Simulation summary

a shorted capacitor of polar (Pca21) Hf0.5Zr0.5O2 (001) between O-ended RuO2(100) electrodes, 8 cation planes thick, ordered alloy, rutile RuO2 strained to fit the film, abrupt single-domain model, polarization counted from cubic fluorite, with 1/2 N added for each outermost cation at its top interface, polarized toward the top interface; r²SCAN+rVV10 (remark: the same calculation in HSE06 missed its lab check; sensitive to spin); electron barrier (interface that the polarization points away from): 3.71 eV; electron barrier (interface that the polarization points toward): 3.36 eV; hole barrier (interface that the polarization points away from): 0.96 eV; hole barrier (interface that the polarization points toward): 1.31 eV
Hf1 O4 Zr1 [P-1], Mn substitutional on Hf, chemically ordered alloy, growth conditions giving the lowest formation energy, Δμ(Mn) = -4 eV, Δμ(Hf) = -9.21 eV with respect to elemental Mn and Hf; r²SCAN with HSE06 band edges (remark: a lower state may be missing; not checked against measurements); formation energy with Fermi level at valence band top (charge +3): 0.61 eV